| crystal | space group | functional | result |
|---|---|---|---|
| nickel vanadium sulfide (NiV3S6) | #15 | DFT (r2SCAN) | net moment 0.30 μB per atom |
| Fe4BP | Pmc21 | DFT (r2SCAN) | volume 10.2 Å³ per atom |
| MgSO3·5H2O | P1 | DFT (r2SCAN) | net moment 0.00 μB per atom |
| titanium niobium arsenide (Ti2NbAs3) | #194 | DFT (r2SCAN) | volume 17.7 Å³ per atom |